With r²SCAN+rVV10, we obtain for a single Nb adatom on free-standing graphene with a divacancy whose reconstruction gives three five-membered and three seven-membered rings (remark: this method missed its lab check) an E_bind at the most favourable binding site, free-atom reference, positive when bound of 3.31 eV, an ETS (through-sheet penetration, free atom = 0) of -0.10 eV, a most favourable site energy per Nb atom relative to bulk Nb of 3.45 eV, an E_f of the penetration transition state (μ_Nb = bulk Nb) of 6.66 eV, a ΔE_min (ref. adatom on pristine sheet) of -2.07 eV and an energy at the through-sheet saddle point with respect to an adatom on the defect-free sheet of 1.14 eV.
Calculations on B migration by the interstitial mechanism in HfC in Fm-3m (under 1 bar each of B2H6 and H2, as if the solution stayed dilute and no compound formed) with r²SCAN + harmonic transition-state theory (remark: not checked against measurements) yield a log₁₀ of the permeability Φ (atoms m⁻¹ s⁻¹) at 100 °C of -20.1, a log₁₀ of the permeability Φ (atoms m⁻¹ s⁻¹) at 400 °C of 1.2 and a log₁₀ of the permeability Φ (atoms m⁻¹ s⁻¹) at 800 °C of 11.1.
Calculations on a carbon–silicon defect pair (C_B–Si_B) in h-BN in P6₃/mmc, hexagonal (at the measured lattice, charge +1, spin 1/2, about C1 symmetry, nucleus: N with 3 B at 1.45 Å, 3.0 Å from the atom with the most spin) with HSE06 yield a ¹⁴N A-tensor eigenvalue of smallest magnitude of 11.8 MHz, an intermediate-magnitude principal value of the ¹⁴N hyperfine tensor of 11.8 MHz, a ¹⁴N HFC tensor principal value of greatest magnitude of 24.8 MHz and a core-polarization contribution to the ¹⁴N isotropic hyperfine coupling constant of -3.89 MHz.
With DD-PBE0 on HSE06 geometries, we obtain for Tc on Al's site in α-Al2O3 in R-3c (charge +3, spin 1/2, about C1 symmetry, nucleus: O with 1 Tc at 1.85 Å and 3 Al at 1.93 to 2.13 Å, 1.85 Å from the atom with the most spin) a Fermi contact hyperfine coupling a_iso of ¹⁷O of -7.71 MHz, an anisotropic ¹⁷O hyperfine coupling constant b (A∥ = a + 2b) of -19.2 MHz and a site spin magnetisation (Voronoi-cell integration) of 0.100 electrons.
With rev-vdW-DF2, we obtain for an ordered monolayer of the carboxylic acid C13H23F3O2 (R-COOH → RCOO* + H*, R = 12,12,12-trifluorododecyl, H* on a surface anion) on bare monoclinic HfO2(001) (2.53 molecules per nm², 2 per cell) (remark: not checked against measurements; the surface may rebuild to a lower form; includes a rearrangement of the surface) a per-molecule reaction energy ΔEr (from the uncoated surface and gaseous reactant, ΔEr < 0 favorable) of -3.47 eV and a SAM formation energy per area vs the unfunctionalized surface and gas-phase precursor (favorable when negative) of -8.8 eV/nm².
With harmonic transition-state theory on optB88-vdW//rev-vdW-DF2, we obtain for the reaction Sc(Me-amd)Cp2* → Sc(CH3NC(CH3)NCH2)Cp2* + H* on Al/Sc-terminated Al3Sc(111) precovered with 10.3 Sc per nm² (2.03 nm² cell, Me-amd: N,N'-dimethylacetamidinate) (remark: the same calculation in rev-vdW-DF2 missed its lab check on clean surfaces' barriers; may be too fast, as any rise to the separated fragments isn't counted; further bonds break past the saddle) a reactive sticking coefficient at 300 °C (log10) of 0.0.
Calculations on gaseous PMe2(tBu) (name: (tert-butyl)dimethylphosphine) with binary-encounter-Bethe (BEB) theory on G0W0 levels//ωB97X-D3(BJ) (remark: not checked against measurements) yield a position of the maximum in the electron ionisation cross-section of 69 eV.
With rev-vdW-DF2, we obtain for N₂O* → N₂* + O* on Ru(0001) precovered with 5.9 Cl/nm² (1.02 nm² cell) (remark: this method missed its lab check on clean surfaces' barriers; the saddle is mainly another motion than the bond's breaking) an activation barrier relative to the adsorbed reactant of 0.76 eV, a reverse reaction barrier with respect to separately adsorbed products of 3.67 eV, an apparent activation barrier, referenced to the gas-phase reactant of 0.05 eV and a transition-state energy relative to that on the clean surface, both referenced to the gas phase of 1.26 eV.
Calculations on an O atom (neighbours Ga at 1.79 Å (which has 4 O), Ga at 1.84 Å (4 O), Ga at 1.95 Å (6 O); 3.03 Å from the defect) at an O vacancy holding one H (charge +1; as H on metal; the missing O was bonded to 4 Ga; nearest metals Ga at 1.9 Å, Ga at 2.1 Å, Ga at 2.5 Å, Ga at 2.7 Å and Ga at 3.0 Å) in amorphous In-Ga-O with In:Ga = 1:5 with LAK ΔSCF on r²SCAN geometries (remark: not checked against measurements; a learned potential made the glass; the structure isn't a minimum in HSE06; includes a lasting rearrangement of the glass; without the cell's charged background, about 0.2 eV higher per unit of positive charge) yield an O 1s core-level binding energy shift relative to the O average in the defect-free film of -0.05 eV.
With HSE06, we obtain for an aluminum–aluminum defect pair (Al_Si–Al_Si) in beta-Si₃N₄ (charge -1, spin 1/2, about Cs symmetry, nucleus: Si with 4 N at 1.69 to 1.75 Å, 4.4 Å from the atom with the most spin, mean of 2 alike) a site spin magnetisation (Voronoi-cell integration) of 0.000 electrons.
Calculations on the band of the Ga-O stretch of O bonded to Ga and Mo (mixed with the skeletal bend at Mo bonded to Cl and three O; one mode per cell) at the reacting site after the step O-H* + MoO2Cl2 → O-MoO2Cl* + HCl on OH/H-terminated GaAs(110) (one OH on each surface Ga, one H on each surface As) (1.4 nm² cell) with r²SCAN+rVV10 (remark: the product may have lower forms) yield a mean bond distance of the stretching bonds of 1.889 Å, a Cartesian spring constant between the bonded atoms along the internuclear axis of 8.4 eV/Å² and a proportion of the band due to the named motion of 41 %.
Calculations on Zr in the symmetric tilt Σ3(112)/[11̄0] GB of fcc Rh (one solute atom per 0.71 nm²) with RPBE (remark: the same calculation in r2SCAN missed its lab check) yield a min E_seg vs. substitutional solute in bulk Rh (E_seg < 0: segregation favored) of -0.34 eV.
Calculations on Sc single atom on defective free-standing 1H-WSe₂ monolayer with a seven-atom vacancy (1 W + its 6 Se neighbours) with HSE06+rVV10 on r²SCAN+rVV10 geometries (remark: not checked against measurements; the empty opening is metastable; leaving the opening costs more) yield a permeation barrier across the sheet, referenced to the landing site of 0.00 eV and an activation energy for penetration of the sheet from its lowest-energy site of 0.28 eV.
Calculations on Mg-Hf co-doped wurtzite GaN with 8.33% Mg and 8.33% Hf on the cation sites ((0001) film at 0% biaxial strain, one quasi-random Ga40Mg4Hf4N48 cell, uniform polarization reversal through the layered hexagonal structure) with HSE06 on r²SCAN+rVV10 geometries yield a calculated bandgap energy (at the transition state) of 2.9 eV.
With PBEsol, we obtain for the band of the C-C stretch of CH bonded to two C and Hf (the lower in wavenumber of 2 such; one mode per cell) at the reacting site before the step O-H* + O-Hf(C5H5)(NMe2)2* → (O)2Hf(C5H5)(NMe2)* + HNMe2 (earlier: HfCp(NMe2)3 binds at O-H and loses NMe2 as HNMe2) on amorphous SiO2 with 4.1 OH per nm² (1.5 nm² cell) (remark: such values missed their lab check in r2SCAN+rVV10; one small patch, and a learned potential made the glass) a wave number (harmonic) of 1135 cm^-1.
Calculations on a rhodium substitutional on silicon in Si₂CN₄ in Aea2, orthorhombic with DD-RSH-CAM yield a nearest-neighbor Rh-N distance (charge state -1) of 1.95 Å, an off-centre displacement of the Rh atom at charge -1 of 0.39 Å, a nearest-neighbor Rh-N distance (charge state -2) of 2.07 Å, an off-centre displacement of the Rh atom at charge -2 of 0.40 Å, a nearest-neighbor Rh-N distance (charge state -3) of 2.17 Å and an off-centre displacement of the Rh atom at charge -3 of 0.70 Å.
With r2SCAN, we obtain for Zn₂SnO₄ (P₄₁₂₂) with substitutional Ge_Zn on 3.12% of Zn sites, 7.7×10²⁰ /cm³ (periodic array of neutral dopants, site beside 6 O, at the undoped r2SCAN lattice, site symmetry 2, no spin-orbit coupling) (remark: the same calculation in HSE06 missed its lab check; another form is close in energy, and other methods may prefer it) an absorption-edge blueshift of the pristine host in the rigid-band approximation (RBA) at equivalent electron doping of 1.375 eV, an optical mass for the same number of electrons added to the frozen bands of the undoped host of 0.471 m_e and an unscreened plasma energy Ep for an equal density of conduction electrons in the frozen band structure of the undoped crystal of 2.13 eV.
With r2SCAN, we obtain for fluorine diffusing interstitially in Ni₂Al₃ in P3̄m1, trigonal (at the highest saddle for diffusion in three dimensions, F next to 2 Al, host Ni/Al displaced off the lattice sites) a Bader charge on F of -1.01 e and a V_Bader(F) of 11.7 Å^3.
With G0W0@ωB97X-D3(BJ)//ωB97X-D3(BJ), we obtain for gaseous Ta(NtBu)H3 (name: (tert-butylimido)trihydridotantalum) (remark: not checked against measurements) a binding energy of the occupied level numbered 13 from the HOMO, degenerate sets counted once of 26.8 eV.
With PBEsol, we obtain for a triangular 6-atom Ti island on the (0001) surface of Ti in P63/mmc (unreconstructed, one layer high on the crystal's own sites, 6×6 cell, bounded by A steps (square microfacets)) an energy gain upon relaxation of 0.99 eV, an average bond length in the island of 2.800 Å and an average elevation Δz above the pristine terrace of 2.17 Å.
With r²SCAN+rVV10//rev-vdW-DF2, we obtain for C₂H₂ on Al-terminated NiAl(100) (remark: the same calculation in rev-vdW-DF2 missed its lab check on binding energies) a free energy of adsorption with harmonic vibrational contributions at 200 °C and 10 Pa of -1.97 eV, a free energy of adsorption with harmonic vibrational contributions at 300 °C and 10 Pa of -1.71 eV and a free energy of adsorption with harmonic vibrational contributions at 400 °C and 10 Pa of -1.45 eV.
With r²SCAN-D4/SMD//B3LYP-D4 with no outer waters, we obtain for the aqueous conversion of [Ce(H2PO4)2(H2O)6]⁺ (square antiprismatic, doublet, ligand bound by 2 phosphoryl O, protonated at phosphoryl O ×4) to [Ce(H2PO4)2(H2O)7]⁺ (tricapped trigonal prismatic, doublet, ligand bound by 2 phosphoryl O, protonated at phosphoryl O ×4) (balanced by liquid water; ligand, in any protonation state: phosphate) (remark: not checked against measurements; Ce's f orbital was held fixed, which can move it by several kJ/mol) a standard Gibbs energy difference (products − reactants) at 25 °C of 2.3 kJ mol⁻¹.
Calculations on a C atom (in C12H10Co2O6; bonded to O and Co, and to N of the surface; one of 2 alike) of reacted dicobalt hexacarbonyl tert-butylacetylene (rearranged) on clean AlN(101̄0) surface (coverage 0.59 per nm²) with HSE06 ΔSCF on r²SCAN+rVV10 geometries (remark: not checked against measurements; other products may be lower; less sure, as electrons probably drifted into a level that the hole pulls down) yield a core-level C 1s binding-energy shift (relative to C bonded to O and Co in gaseous CCTBA, a mean over 6 such atoms) of -1.17 eV.
Calculations on a surface Pt atom (bonded to H and 9 Pt, and to As of the adsorbate; 0.1 Å above the adsorbate-free surface's top heavy atom) beside reacted AsH3 (split into As (on Pt) and 3 × H (on Pt)) on bare Pt(111) slab (coverage 0.94 per nm²) with r²SCAN+rVV10 (remark: other products may be lower) yield a d(Pt–H) of 1.90 Å, a shortest Pt–Pt bond length of 2.80 Å, a longest Pt-Pt bond distance of 2.87 Å and a r(Pt_surf–As_ads) of 2.40 Å.